| Formula | Symmetry | System | Theory | Result |
|---|---|---|---|---|
| MoP (molybdenum monophosphide) | P6̄m2, no. 187 | Feᵢ migration | optB86b-vdW on r2SCAN geometries | μ(Fe) in the lowest-energy state 0 μ_B |
| NbB₂ (niobium diboride) | P6/mmm, no. 191 | Fe diffusing by the vacancy mechanism, substitutional on the Nb site, paired with V_Nb | PBEsol on r2SCAN geometries | μ(Fe) at the transition state 0 μ_B |